First-principles data

r2SCAN gives a slab model of the (100) surface of WPt2Ni (~10 Å thick ({110} of the parent tetragonal lattice)) a density of states within about 0.2 eV of the Fermi level of 0.671 states/eV per atom.